compound & system & method & remark & result \\
\hline
Mg_4 on TiN(111):O, with O in all sites of the next N layer & lowest in energy among the flat-lying isomers & r2SCAN+rVV10 & an idealized termination & d_min(Mg-Mg) in the cluster 2.97 Å; distance to the nearest surface O atom 2.01 Å; net Hirshfeld spin moment of the cluster 0.8 μ_B; cluster–substrate binding energy excluding the relaxation of the detached cluster (positive = bound) 8.90 eV \\
a 4-atom Mg cluster on α-cristobalite SiO2(101) with 2.4 OSiMe3 and 2.4 OH per nm² & lowest heaped or upright form & r2SCAN+rVV10 & - & d_min(Mg-Mg) in the cluster 3.04 Å; distance to the nearest surface H atom 3.25 Å; cluster charge by Bader (QTAIM) partitioning 0.14 e; net Hirshfeld spin moment of the cluster 0.0 μ_B; cluster–substrate binding energy excluding the relaxation of the detached cluster (positive = bound) 0.29 eV \\
a 4-atom Mg cluster on bare GaN(10-10) & lowest flat-lying form & r2SCAN+rVV10 & - & d_min(Mg-Mg) in the cluster 3.17 Å; distance to the nearest surface N atom 2.02 Å; cluster charge by Bader (QTAIM) partitioning 3.48 e; net Hirshfeld spin moment of the cluster 0.0 μ_B; cluster–substrate binding energy excluding the relaxation of the detached cluster (positive = bound) 7.10 eV \\
5-atom Mg cluster on single-layer hexagonal BN & lowest-energy 3D or upright configuration & r2SCAN+rVV10 & - & d_min(Mg-Mg) in the cluster 2.96 Å; distance to the nearest surface N atom 3.45 Å; cluster charge by Bader (QTAIM) partitioning 0.16 e; net Hirshfeld spin moment of the cluster 0.0 μ_B; cluster–substrate binding energy excluding the relaxation of the detached cluster (positive = bound) 0.50 eV \\